Simulation summary

Task: estimate the r²SCAN+rVV10 result for Ni$_{4}$Sn$_{3}$Sb [Pmm2].
Answer: rigidity modulus 61 GPa and E 158 GPa

Task: estimate the r²SCAN+D4 result for 1T-NbTe$_{2}$ [P$\bar{3}$m1].
Answer: rigidity modulus 23 GPa and E 54 GPa

Q: What does r²SCAN+rVV10 give for Ba$_{5}$W$_{4}$O$_{15}$ [P$\bar{3}$m1]?
A: The rigidity modulus is 77 GPa and the E is 198 GPa.

Q: What does r²SCAN+rVV10 give for MgGa$_{2}$Te$_{4}$ [Pc]?
A: The rigidity modulus is 17 GPa and the E is 43 GPa.

Q: What does r²SCAN give for Ba$_{8}$Bi$_{2}$O$_{11}$ [Cm]?
A: The rigidity modulus is 28 GPa and the E is 73 GPa.

Q: What does r²SCAN give for CsBe2ScAl6V2O18 [R-3m]?
A: The rigidity modulus is 39 GPa and the E is 96 GPa.

Task: estimate the r²SCAN+rVV10 result for tetragonal CsAuI$_{3}$ perovskite.
Answer: rigidity modulus 7 GPa and E 19 GPa

Task: estimate the r²SCAN+rVV10 result for ZnIn$_{2}$SiP$_{4}$ [I$\bar{4}$].
Answer: rigidity modulus 44 GPa and E 112 GPa